Calculations on hexagonal NbN(10-10)/cubic GaN(100) with r2SCAN+rVV10 (remark: this method failed a lab check: work of separation) yield a separation work of 1.14 J/m2. With HSE06, we obtain for KBeAs (C2/m, monoclinic) a computed min. direct gap of 2.26 eV and a computed band-gap energy (incl. SOC) of 2.21 eV.